DFT results

Formula, Space group, System, Functional, Strain energy E_s [meV/atom], "σ (uniaxial, tension positive) [GPa]"
ordered AlSb₀.₇₅P₀.₂₅, "P-43m, #215", [111] axis strained uniaxially by +3%, MACE-MPA-0 (machine-learned potential), 6.751, 2.626